DFT results

Formula & System & Method & Remark & Common logarithm of the net per-site reaction rate in s⁻¹ at 150 °C, competition from other reactions ignored & Common logarithm of the net per-site reaction rate in s⁻¹ at 250 °C, competition from other reactions ignored & Common logarithm of the net per-site reaction rate in s⁻¹ at 350 °C, competition from other reactions ignored \\
\hline
amorphous SiO2 with 4.1 OH per nm² & reaction Ru(PhEt)(Et-chd) → Ru(PhEt)* + Et-chd (Ru(PhEt)(Et-chd) = (1-ethyl-1,4-cyclohexadiene)(ethylbenzene)ruthenium) at a full inhibitor layer of (dimethylamino)trimethylsilane (bound by SiMe3(NMe2) + H* → SiC3H9* + C2H7N; 2.8 per nm²), less one molecule per cell,, 1.45 nm² cell, gas at 10 Pa & transition-state theory on HSE06-D3(BJ)//r²SCAN+rVV10 & not checked against measurements; a spectator ligand has slipped on or left its metal; from a constrained structure, not a true saddle; one patch of a glass that a learned potential made; the constraint may raise the top; the slab has a lower form; the top is only rough; with estimated vibrations & -28.5 & -23.5 & -20.0 \\